We ran PBEsol on ordered Sn1.5Ge1.5N4 [P-6, hexagonal] (+1% uniaxial strain along [1-100]) (remark: doubtful) and found that its direction-averaged hole mass mh (harmonic mean) is 1.728 m₀. When SD-Li2NO2P (+3% biaxial strain in the (010) plane, other dimensions held) is calculated with r2SCAN (remark: doubtful), the direction-averaged hole mass mh (harmonic mean) is 7.223 m₀. We ran PBE on AlGaO3 [P21, monoclinic] (+1.5% uniaxial strain along [100]) (remark: doubtful) and found that its direction-averaged hole mass mh (harmonic mean) is 4.029 m₀. When Cs4I12SnZr [R-3m, rhombohedral] (+2.25% biaxial strain in the (11-20) plane, other dimensions held) is calculated with PBE (remark: doubtful), the direction-averaged hole mass mh (harmonic mean) is 1.106 m₀. When rutile stannic oxide [P42/mnm, tetragonal] is calculated with r2SCAN (remark: doubtful), the direction-averaged hole mass mh (harmonic mean) is 1.421 m₀. We ran r2SCAN on ordered In0.25Al0.75N [P-6m2, hexagonal] and found that its direction-averaged hole mass mh (harmonic mean) is 0.578 m₀. When Ge2N4Si [Pm, monoclinic] (+2.4% shear strain between [001] and [010]) is calculated with PBE (remark: doubtful), the direction-averaged hole mass mh (harmonic mean) is 1.533 m₀. When brownmillerite In2O5Sr2 [Ima2, orthorhombic] is calculated with PBEsol (remark: doubtful), the direction-averaged hole mass mh (harmonic mean) is 0.749 m₀. When Ba2O9SrTi3 [P-3m1, trigonal] is calculated with PBE (remark: doubtful), the direction-averaged hole mass mh (harmonic mean) is 1.156 m₀. When lithium nitride hydride [I41/a, tetragonal] (+1% biaxial strain in the (100) plane) is calculated with PBE, the direction-averaged hole mass mh (harmonic mean) is 2.266 m₀. We ran LDA on Cd4TeS3 [P-43m] (+2.4% uniaxial strain along [111]) and found that its direction-averaged hole mass mh (harmonic mean) is 0.165 m₀, its E_strain is 3.083 meV/atom and its uniaxial normal stress (compression negative) is 1.588 GPa. When ordered In0.5Ga0.5S [P63mc, hexagonal] is calculated with vdW-DF-cx, the direction-averaged hole mass mh (harmonic mean) is 0.322 m₀.